compound & case & method & remark & result \\
\hline
Si(100)-(2×1) slab fully H-capped at the dimers, one H per dimer atom & etch step H2O2(g) → H2O (near the surface, with no covalent bond to it) + O (on the site's own Si and its neighbour Si), with the surface's Si-Si parted (the first reaction of H2O2 near the Si-H end group's bond of (*Si)2(*SiH)SiH), 1.18 nm^2 surface supercell & HSE06-D3(BJ)//r²SCAN+rVV10 & r2SCAN+rVV10 missed its lab check on barriers; another bond may react more easily & E(TS) − E(adsorbed state) 1.22 eV; TS energy relative to separated reactants 0.95 eV; backward reaction barrier 6.19 eV; overall barrier height, max(Ej − Ei) for state j after state i 1.22 eV \\
amorphous SiO2 with 4.1 OH per nm² & reaction O-H* + Si(nPr)(OMe)3 → O-Si(OMe)3* + C3H8 (first ligand exchange), 1.45 nm² cell & ωB97M-V//r²SCAN+rVV10 & r2SCAN+rVV10 missed its lab check on barriers; one patch of a glass that a learned potential made & barrier height referenced to the adsorbed state 2.34 eV; transition state energy with respect to the isolated reactants 0.88 eV; reverse activation energy from the adsorbed products 3.38 eV; overall energy barrier including desorption (largest rise from any state to a later one) 2.34 eV \\